First-principles data

1. gaseous RuO2: PBE0-D3(BJ) coordination bond length Ru-O, central atom to ligand 1.661 angstrom, intrinsic atomic orbital partial charge on the central ruthenium 1.21 e, Bader partial charge on the Ru centre 1.55 e
2. atomic H adsorbed on Mo(110), with half a layer of O in threefold hollows (2×1), coverage 0.89 per nm²: r2SCAN+rVV10 surface distortion energy 0.04 eV, interaction energy between the deformed adsorbate and the deformed surface -2.84 eV, ΔE_c,nl on adsorption (nonlocal dispersion term) -0.05 eV, ΔE_ZPE on adsorption 0.17 eV, highest harmonic vibrational frequency of the adsorbate 1297 cm-1